Computed values

crystal & case & method & remark & result \\
\hline
pristine tungsten (110) substrate & surface W atom (bonded to H and 10 W; level with the adsorbate-free surface's top heavy atom; one of 2 alike) beside the adsorbed product of the step B2H6 → H* + B2H5* (B2H6 dissociates at its B-H bond), coverage 0.88 per nm² & RPBE ΔSCF on r²SCAN+rVV10 geometries & its lab check passed, but had no case like this; the product may have lower forms & core-level W 4f7/2 binding energy (from the Fermi level, calibrated to one measured line) 31.20 eV; core-level W 4f7/2 binding-energy shift (relative to the substrate's own line) -0.20 eV \\
metal-insulator-metal stack (amorphous Al$_{2}$O$_{3}$, W(110) electrodes, O excess of 6.2 atoms/nm²) & W atom (bonded to 2 O at 2.06 to 2.14 Å, 1 N at 2.13 Å and 6 W at 2.69 to 3.24 Å; bonded to the added N; in the electrode's outer plane) at N on O's site (1.2 Å outside the electrode's outer plane) in a stack & r²SCAN ΔSCF & atoms' shifts narrowly missed their lab check; one small model of the interface; the stack has a lower, rebuilt form & core-level W 4f7/2 binding energy (from the Fermi level, calibrated to one measured line) 31.61 eV; core-level W 4f binding-energy shift (relative to the mean line inside the electrode without the defect) 0.50 eV \\
pristine molybdenum (110) substrate & W atom (bonded to 5 Cl, and to 2 Mo of the surface) of intact adsorbed WCl5, coverage 0.89 per nm² & PBEsol ΔSCF on r²SCAN+rVV10 geometries & its lab check passed, but had no case like this; its calibration, in a metal, may not carry over; at best metastable, as a reacted form is lower; less sure for a transition metal in a compound & core-level W 4f7/2 binding energy (from the Fermi level, calibrated to one measured line) 31.66 eV \\
SiO$_{2}$(101) (α-cristobalite, single SiOH: 4.9 nm⁻²) & W atom (in a molecule with no bond to the surface; bonded to 4 N) of intact adsorbed W(NtBu)2(NMe2)2, coverage 0.61 per nm² & PBEsol ΔSCF on r²SCAN+rVV10 geometries & its lab check passed, but had no case like this; its calibration, in a metal, may not carry over; less sure for a transition metal in a compound & core-level W 4f7/2 binding energy (from the vacuum level of the adsorbate-free surface, calibrated to one measured line) 38.45 eV \\
clean TiN(100) slab & W atom (bonded to 5 Cl, and to N of the surface) of intact adsorbed WCl5, coverage 0.86 per nm² & r²SCAN ΔSCF on r²SCAN+rVV10 geometries & its lab check passed, but had no case like this; its calibration, in a metal, may not carry over; about the mean of a spin-split line; less sure for a transition metal in a compound & core-level W 4f7/2 binding energy (from the Fermi level, calibrated to one measured line) 32.18 eV \\
a-Al$_{2}$O$_{3}$ on a-InGaZnO$_{4}$ & added W atom (bonded to 6 O at 1.78 to 2.28 Å; 6.7 Å into the amorphous InGaZnO4 from the interface) at W on Ga's site with added H (charge +4; 6.7 Å into the amorphous InGaZnO4 from the interface) in a stack & PBEsol ΔSCF on HSE06 geometries & atoms' shifts narrowly missed their lab check; one small model of the interface; includes a wider rearrangement of the stack; a final state kept from drawing electrons into an empty level & core-level W 4f7/2 binding energy (from the valence band maximum of amorphous InGaZnO4, calibrated to one measured line) 33.53 eV \\